When Cu2HgSiS4 (space group I-42m) is calculated with r²SCAN shifted to the HSE06 gap, the theoretical absorption onset relative to the band gap is 0.03 eV, the photon energy at which the direct absorption coefficient reaches 10 μm⁻¹ is 2.64 eV, the direct absorption coefficient at 589 nm is 5.0 per μm and the limiting efficiency of a 0.5-micrometre-thick solar cell based on the direct absorption spectrum is 29.5 %.
We ran HSE06 on MnO2 (space group R-3m) and found that its theoretical band-gap energy is 3.30 eV. When MnO2 (phase not stated) is measured, the band gap is 0.25 eV.